compound & functional & remark & result \\
\hline
ligand redistribution Ta(CH$_3$)$_3$Cl$_2$(g) + Zn(C$_2$H$_5$)$_2$(g) → Ta(C$_2$H$_5$)(CH$_3$)$_3$Cl(g) + Zn(C$_2$H$_5$)Cl(g) & r2SCAN-D4 on a saddle from the learned potential OrbMol-v2 & not checked against measurements; DFT didn't confirm this saddle & electronic energy of the singlet transition state relative to the separated reactants 19.7 kJ/mol \\
the gas-phase oxidative addition Pt(CH3)2 + PH3 → PtH(CH3)2(PH2) & r2SCAN-D4 on a saddle from the learned potential OrbMol-v2 & not checked against measurements; DFT didn't confirm this saddle; strong spin-orbit coupling is left out & E$_{el}$(TS) − E$_{el}$(separated reactants) for singlet step 2 of 2 -30.6 kJ/mol \\
the gas-phase protolysis RuCl3I + HI → RuCl2I2 + HCl & PW6B95-D3(BJ) on a saddle from the learned potential OrbMol-v2 & not checked against measurements; DFT didn't confirm this saddle; a ground state's spin is unsure & electronic energy of the singlet transition state relative to the separated reactants 28.7 kJ/mol \\
reaction of Pt(CH$_3$O)F$_5$ with CH$_3$OH to form Pt(CH$_3$O)$_2$F$_4$ and HF in the gas phase & PBE0-D3(BJ) on a saddle from the learned potential OrbMol-v2 & not checked against measurements; DFT didn't confirm this saddle; a species has a lower, rearranged form; strong spin-orbit coupling is left out & electronic energy of the transition state for step 1 of 2 with respect to the separated reactants, triplet pathway 11.6 kJ/mol \\
reaction of RuHF$_4$ with H$_2$ to form RuH$_2$F$_3$ and HF in the gas phase & PW6B95-D3(BJ) on a saddle from the learned potential OrbMol-v2 & not checked against measurements; DFT didn't confirm this saddle & transition-state electronic energy relative to the separated reactants (quartet path, step 2 of 2) 126.3 kJ/mol \\
the gas-phase ligand exchange Co(CH2CHCH2)(CO)3 + BCl3 → CoCl(CO)3 + BCl2CH2CHCH2 & r2SCAN-D4 on a saddle from the learned potential OrbMol-v2 & not checked against measurements; DFT didn't confirm this saddle & transition-state electronic energy relative to the separated reactants, triplet path 152.5 kJ/mol \\
the gas-phase protolysis Zr(CH3O)3Cl + CH3OH → Zr(CH3O)4 + HCl & PBE0-D3(BJ) on a saddle from the learned potential OrbMol-v2 & not checked against measurements; DFT didn't confirm this saddle & electronic energy of the singlet transition state relative to the separated reactants 18.4 kJ/mol \\
homogeneous gas reaction in which CoCl$_2$ oxidatively adds Si$_2$H$_6$ to afford Co(SiH$_3$)$_2$Cl$_2$ & r2SCAN-D4 on a saddle from the learned potential OrbMol-v2 & not checked against measurements; DFT didn't confirm this saddle & transition-state electronic energy relative to the separated reactants (doublet path, step 2 of 2) 11.9 kJ/mol \\
gas-phase oxidative addition Rh(EtCp) + GeH4 → RhH(EtCp)(GeH3) & PBE0-D3(BJ) on a saddle from the learned potential OrbMol-v2 & not checked against measurements; DFT didn't confirm this saddle & electronic energy of the transition state for step 2 of 2 with respect to the separated reactants, triplet pathway -113.3 kJ/mol \\
gas-phase oxidative addition TaHCp2 + GeH4 → TaH2(GeH3)Cp2 & PBE0-D3(BJ) on a saddle from the learned potential OrbMol-v2 & not checked against measurements; DFT didn't confirm this saddle; strong spin-orbit coupling is left out & electronic energy of the transition state for step 2 of 2 with respect to the separated reactants, triplet pathway 132.0 kJ/mol \\
the gas-phase protolysis WO(NH2)Cl3 + NH3 → WO(NH2)2Cl2 + HCl & ωB97M-V on a saddle from the learned potential OrbMol-v2 & not checked against measurements; DFT didn't confirm this saddle & electronic energy of the singlet transition state relative to the separated reactants 10.4 kJ/mol \\
ligand redistribution Al(C$_2$H$_5$)F$_2$(g) + Zn(C$_2$H$_5$)$_2$(g) → Al(C$_2$H$_5$)$_2$F(g) + Zn(C$_2$H$_5$)F(g) & PBE0-D3(BJ) on a saddle from the learned potential OrbMol-v2 & not checked against measurements; DFT didn't confirm this saddle & E$_{el}$(TS) − E$_{el}$(separated reactants) for singlet step 1 of 2 -14.6 kJ/mol \\